- In-Ga-Zn oxide (amorphous, 1:3:2 metal atomic ratio), O atom (bonded to 2 In and 2 Ga; 3.88 Å from the defect) at an O vacancy with one H 2.5 Å away (charge -1; as H on metal; the missing O was bonded to 2 In, 1 Ga and 1 Zn; the metals nearest to the vacant site are In at 1.8 Å, In at 1.9 Å, Ga at 2.3 Å, Zn at 2.5 Å and Zn at 3.7 Å): LAK on r2SCAN geometries (remark: such values missed their lab check; a learned potential made the glass; metals trap two of the electrons, and in HSE06 such forms are almost never as stable as charge +1; the sign means little, as η is near 1) electric quadrupole coupling constant C_Q of the O-17 nucleus -1.90 MHz
- a-InGaO (In:Ga = 1:5), In atom (bonded to 5 O; 3.07 Å from the defect) at interstitial H (charge -1; as a hydroxyl; nearest metals Ga at 2.5 Å, In at 2.7 Å, Ga at 2.7 Å, Ga at 2.9 Å and Ga at 2.9 Å): LAK on r2SCAN geometries (remark: such values missed their lab check, which had only other elements; a learned potential made the glass; metals trap two of the electrons, and in HSE06 such forms are almost never as stable as charge +1; the sign means little, as η is near 1) ¹¹⁵In nuclear quadrupole coupling constant (C_Q) 238 MHz
- Ge(001) 2×1 surface without co-adsorbates, reaction GeH2* → GeH* + H* (decomposition of an adsorbed fragment; the group's H moves to a surface Ge atom that is bonded to its site) bridging neighbouring atoms of two dimers in one row (Ge and Ge), 2.56 nm² cell: rev-vdW-DF2//r2SCAN+rVV10 (remark: not checked against measurements; the surface rearranged as it relaxed) ΔE to the best-site product found -0.62 eV
- Si(111), with one OH on each top Si atom, ordered monolayer of the aminosilane C12H29NSi (O-H* + R-SiMe2(NMe2) → O-SiMe2R* + HNMe2, R = octyl), 2.61 molecules per nm², 1 per cell: rev-vdW-DF2 (remark: this kind of calculation missed its lab check; such tilts were far too large) chain tilt θ_t away from the perpendicular to the surface 53 degrees
- zinc blende boron nitride, S–S defect pair (S_{N}–S_{N}), charge 0, atom: S with 4 B at 1.77 to 2.23 Å, part of the defect: r2SCAN ΔSCF (remark: such values missed their lab check, which had only other elements) S 2p core-level binding energy shift relative to substitutional S on the N site in charge state +1 -2.07 eV, initial-state contribution to the S 2p core-level shift relative to substitutional S on the N site in charge state +1 -2.03 eV, S 2p XPS shift due to final-state effects (referenced to sulfur substituting for nitrogen in the +1 charge state) -0.04 eV
- elementary step Ni(C2H5)Cl(ads) + H(ads) → NiCl(ads) + C2H6(ads) on the Al-terminated (100) surface of NiAl: harmonic transition-state theory on r2SCAN+rVV10//rev-vdW-DF2 (remark: the same calculation in rev-vdW-DF2 missed its lab check on barriers) log10 of the forward rate constant in s⁻¹ at 200 °C, per site at unit coverages 2.2, log10 of the forward rate constant in s⁻¹ at 300 °C, per site at unit coverages 4.2, log10 of the forward rate constant in s⁻¹ at 400 °C, per site at unit coverages 5.6, log10 of the backward rate constant in site⁻¹ s⁻¹ at 300 °C and unit coverages 8.4
- amorphous HfO2 on an amorphous InGaZnO4 substrate, O atom (bonded to 1 Ga at 1.80 Å, 1 Hf at 1.98 Å and 1 In at 2.23 Å; 2.2 Å from the defect's centre; 0.8 Å into the amorphous InGaZnO4 from the interface) at an O vacancy (charge +2; 0.9 Å into the amorphous InGaZnO4 from the interface) in a stack: r2SCAN ΔSCF on HSE06 geometries (remark: atoms' shifts narrowly missed their lab check; one small model of the interface; includes a wider rearrangement of the stack) E_B − ⟨E_B⟩ for O 1s (average taken inside the amorphous InGaZnO4 without the defect) 0.23 eV
- Ga(CH3)(NH2)2 + NH3 → Ga(NH2)3 + CH4 (gas-phase protonolysis): transition-state theory with Eckart tunneling on PBE0-D3(BJ)//ωB97X-D3(BJ) (remark: the same calculation in ωB97M-V missed its lab check on rates) log10 k at 100 °C (high-pressure limit, k in cm³ molecule⁻¹ s⁻¹) -26.7, log10 k at 200 °C (high-pressure limit, k in cm³ molecule⁻¹ s⁻¹) -24.1, log10 k at 300 °C (high-pressure limit, k in cm³ molecule⁻¹ s⁻¹) -22.3, log10 k at 400 °C (high-pressure limit, k in cm³ molecule⁻¹ s⁻¹) -20.9
- B diffusion along the coincidence interface of Rh(111) with two sheets of graphene, matched at 13:16 surface cells, rotated by 13.9°, graphene strained by -1.6% and -1.6%: r2SCAN+rVV10 (remark: the same calculation in r2SCAN missed its lab check; an idealized interface) ΔE for moving the solute from its most stable bulk Rh site to the segregation site (negative = downhill) -0.48 eV
- the reaction MoO2Br2* → MoO2Br* + Br* on Mo(321) precovered with 7.2 CO per nm², 1.11 nm² cell: harmonic transition-state theory on RPBE//rev-vdW-DF2 (remark: the saddle has no imaginary mode on a rigid slab; the layer rearranges into a higher form than its reference, and a lower one may exist; may be too fast, as any rise to the separated fragments isn't counted) log₁₀ of the reaction probability per gas-surface collision at 300 °C, without blocking by the layer 0.0
- hexagonal lanthana [P-3m1], Si–O defect pair (Si_{La}–O_{i}), charge 0, spin 1/2, about C1 symmetry, nucleus: O with 1 Si at 1.66 Å and 3 La at 2.63 to 2.79 Å, 4.63 Å from the atom with the most spin: PBEsol on HSE06 geometries (remark: this charge is never the stable one) a_iso(¹⁷O) -2.04 MHz, anisotropic ¹⁷O hyperfine coupling constant b (A∥ = a + 2b) -4.32 MHz, ¹⁷O quadrupole coupling constant -2.93 MHz, atomic spin population (Voronoi partitioning) 0.026 electrons
- pristine GaAs(110), surface Ga atom (bonded to 3 As, and to F of the adsorbate; 0.3 Å below the adsorbate-free surface's top heavy atom) beside the adsorbed product of the step WF6 → WF5* + F*, coverage 0.74 per nm²: PBEsol ΔSCF on r2SCAN+rVV10 geometries (remark: its lab check passed, but had no case like this; its calibration, in a metal, may not carry over; the product may have lower forms; less sure, as electrons probably drifted into a level that the hole pulls down) Ga 2p3/2 core ionization energy (relative to the vacuum level of the surface with no adsorbate, calibrated using one experimental peak) 1121.64 eV
- α-cristobalite SiO2(101) with 4.9 × 10¹⁴ Si-H cm⁻², etch step (*O)3SiH + H2O(g) → (*O)2SiH(OH) + *OH (H2O breaking the Si-O back bond), 1.63 nm² cell: r2SCAN+rVV10 out-of-plane dipole change per cell with the reaction products still adsorbed (relative to the surface before reaction, positive outwards) 0.29 e Å
- amorphous Si2N2O with NH2, OH and NH surface densities of 1.7, 3.4 and 3.4 nm⁻², respectively, etch step (*NH)(*O)SiF2 + HF(g) + H2O(g) → (*O)SiF3···*NH2 + H2O(g) (HF adding across the Si-N back bond, with H2O as the proton's relay; once the site has reacted with 1 HF), at the Si that starts bonded to F at 1.58, F at 1.60, O at 1.62 and N at 1.68 Å, 1.18 nm² cell: r2SCAN+rVV10 (remark: one patch of a glass that a learned potential made; one site of one small amorphous model; the surface is metastable, as it has a lower form) ZPE correction to E_a (adsorbed state → TS) 0.04 eV, ZPE correction to the coadsorption energy of both molecules before reaction 0.13 eV
- oxidation in water of the germanium–hydrogen bond of GeH(GeH3)2-H, a cluster representing germanium, by Br2, 3 further explicit waters, etchant at 1 mol/L, one-step oxidation: ωB97M-V/C-PCM//B3LYP-D4 (remark: this method missed its lab check; the change with temperature is unreliable; rough, as its top isn't a saddle; ωB97M-V's barriers for Ge and SiGe are far above those from measured etch rates) log10 of the pseudo-first-order Eyring rate constant per bond in s⁻¹ at 80 °C and 1 mol/L etchant 5.3
- Ta4N3 [I4/mmm], Sc incorporated on the Ta sublattice (Sc_{Ta}), vacancy-ordered rock-salt structure, the lowest of the inequivalent sites: optB86b-vdW on r2SCAN geometries (remark: not checked against measurements) solution energy of Sc relative to bulk Sc and bulk Ta -1.92 eV
- bare W(110), Cl atom (in Cl4Ta; bonded to Ta) of reacted TaCl5 (split into Cl4Ta (on W) and Cl (on W)), coverage 0.88 per nm²: PBEsol ΔSCF on r2SCAN+rVV10 geometries (remark: not checked against measurements; other products may be lower) ΔE_B(Cl 2p3/2) + Φ(adsorbate-free surface), relative to the average over 5 Cl bonded to Ta in gaseous TaCl5 -2.56 eV
- θ-aluminum oxide, Hf–Mg defect pair (Hf_{Al}–Mg_{Al}), charge +1, spin 1/2, on the Al site with 6 O at a mean 1.93 Å and the Al site with 6 O at a mean 1.93 Å, about C1 symmetry, nucleus: Al with 6 O at 1.87 to 1.96 Å, 1.96 Å from the atom with the most spin: PBEsol on HSE06 geometries (remark: HSE06, which gave the structure, may spread the hole too far; the isotropic part lacks core polarization) ²⁷Al isotropic hyperfine coupling constant -10.5 MHz, ²⁷Al anisotropic hyperfine constant b (A∥ = a + 2b) 0.47 MHz
- V_O in a-In-Ga-Zn-O (In:Ga:Zn = 5:1:3), 168-atom sample no. 2: r2SCAN meta-GGA (remark: a learned potential made the glass; not checked against measurements; the RPA puts such levels lower in energy) energy separation E_C − E_T for the +2/0 transition between the lowest-energy sites of the two charge states -0.68 eV
- reaction Ni(dmap)2* → Ni(CH3N(CH3)CH2C(CH3)O)(dmap)* + H* on Ni/Si-terminated NiSi(111) precovered with 2.6 H per nm², 1.54 nm² cell, dmap: 1-dimethylamino-2-propoxide: rev-vdW-DF2 (remark: the layer rearranges into a higher form than its reference, and a lower one may exist) breaking C-H bond distance at the TS 1.61 angstrom, ν_imag of the transition state (magnitude, slab frozen) 818 1/cm, Bader charge on the adsorbate in the transition state (net) -1.89 e, zero-point vibrational energy correction to the forward reaction barrier -0.19 eV
- dangling bond on a Ga atom bonded to three N, with S added, near the interface of Si3N4 on the polar orientations of GaN, 0.6 Å into the GaN from interface 1, the Ga face, (0001), of GaN against Si3N4: HISS (remark: one site in one model; the site was built around H, so may be tight; a lower structure may be missing; the passivant also bonds to other atoms; its rebonding leaves an atom further out short of a bond; not checked against measurements) dissociation energy for release of a free S atom, defect charge q = +1 in both initial and final states 2.09 eV, binding energy relative to an isolated S atom with the Fermi level at midgap of GaN (positive = bound) 2.09 eV
- near-interface Ga vacancy, SiO2 on the polar faces of GaN, 3.3 Å into the GaN from interface 1, the Ga face, (0001), of GaN against SiO2: HISS (remark: one site in one model; the same calculation in HSE06 missed its lab check) thermodynamic charge-state transition energy (0/-1) from the valence band top of GaN 1.51 eV, thermodynamic charge-state transition energy (-1/-2) from the valence band top of GaN 2.12 eV, thermodynamic charge-state transition energy (-2/-3) from the valence band top of GaN 2.69 eV
- an O vacancy near the interface of orthorhombic HfO2(100) on amorphous SiO2, 1.8 Å into the orthorhombic HfO2 from interface 1, at a site bonded to 3 Hf: HSE06 hybrid DFT (remark: one site in one model; this method missed its lab check) effective electron correlation energy, U_eff, of the defect in charge state 0 1.23 eV, effective electron correlation energy, U_eff, of the defect in charge state -1 -0.42 eV
- amorphous In-Ga oxide (In:Ga = 2:1), O atom (bonded to 2 In and 1 Ga; 3.84 Å from the defect) at an O vacancy (charge 0; the missing O was bonded to 4 In; nearest metals In at 1.8 Å, In at 1.9 Å, In at 2.4 Å, In at 2.5 Å and Ga at 3.5 Å): LAK on r2SCAN geometries (remark: such values missed their lab check; a learned potential made the glass) electric quadrupole coupling constant C_Q of the O-17 nucleus 4.21 MHz
- ordered Hf0.5Zr0.5O2 [Pc], Au incorporated on the Hf sublattice (Au_{Hf}), net spin 1 μB at charge 0 and 0 μB at charge -1: r2SCAN meta-GGA (remark: the host also self-traps holes; such barriers missed their lab check, and real ones can be far lower) classical activation energy for hole capture at charge -1, from the CC diagram 0.00 eV, Marcus barrier for hole capture in charge state -1 0.00 eV
- gas-phase oxidative addition MoCp2 + GeH4 → MoH(GeH3)Cp2: ωB97M-V//ωB97X-D3(BJ) (remark: this method missed its lab check on transition metals' reaction enthalpies) enthalpy change of the reaction at 298 K -140.1 kJ mol⁻¹, free enthalpy of reaction Δ_rG at 100 °C and 1 bar -77.1 kJ mol⁻¹, free enthalpy of reaction Δ_rG at 200 °C and 1 bar -60.6 kJ mol⁻¹, free enthalpy of reaction Δ_rG at 300 °C and 1 bar -44.4 kJ mol⁻¹, free enthalpy of reaction Δ_rG at 400 °C and 1 bar -28.5 kJ mol⁻¹
- aluminum nitride, Fe incorporated on the Al sublattice (Fe_{Al}), charge 0, spin 5/2, about C3v symmetry: r2SCAN on HSE06 geometries N↑ − N↓ summed over all Al atoms 0.14 electrons, N↑ − N↓ summed over all Fe atoms 3.98 electrons, N↑ − N↓ summed over all N atoms 0.88 electrons
- 2-atom niobium cluster on the bare (110) surface of rutile TiO2, lowest flat-lying form: r2SCAN+rVV10 (remark: its magnetic state differs between methods; depends on the slab's thickness) shortest Nb-Nb internuclear distance in the cluster 2.80 angstrom, shortest distance to a surface O atom 2.01 angstrom, net Bader charge of the cluster 2.10 e, cluster-projected net spin moment, Hirshfeld scheme 3.4 μ_B, cluster adhesion energy referenced to the unrelaxed gas-phase cluster in its supported shape (positive means bound) 8.36 eV
- NH2- and NH-covered beta-phase Si3N4(0001) (6.0 and 6.0 per nm², respectively), C atom (in C4H10O2Sb; bonded to 3 H and C; one of 2 alike) of the adsorbed product of the step N-H* + Sb(OEt)3 → N-Sb(OEt)2* + EtOH, coverage 0.67 per nm²: r2SCAN ΔSCF on r2SCAN+rVV10 geometries (remark: its lab check passed, but had no case like this; the product may have lower forms; less sure, as electrons probably drifted into a level that the hole pulls down) C 1s core ionization energy (relative to the vacuum level of the surface with no adsorbate, calibrated using one experimental peak) 289.14 eV
- a Si vacancy near the interface of pseudomorphic Ge on Si(001), 4.8 Å into the Si from interface 1, at a site bonded to 4 Si: HSE06 hybrid DFT (remark: one site in one model; shallow levels aren't counted) stable charge q for E_V ≤ E_F ≤ E_C of Ge -2 e
- sphalerite-structure AlN:(Be,Zr) with 12.5 at.% Be and 12.5 at.% Zr relative to all cations, stress-free, one quasi-random Al36Be6Zr6N48 cell: r2SCAN meta-GGA (remark: not checked against measurements) total energy difference with respect to the wurtzite phase 45.2 meV per formula unit
- intermediate of the gas-phase ligand exchange W((CH3)3CN)2(N(CH3)2)2 + AlH3 → WH((CH3)3CN)2(N(CH3)2) + AlH2(N(CH3)2), singlet, with both the old and the new bonds: PW6B95-D3(BJ)//ωB97X-D3(BJ) (remark: not checked against measurements) enthalpy at 298 K with respect to the infinitely separated reactants -139.3 kJ mol⁻¹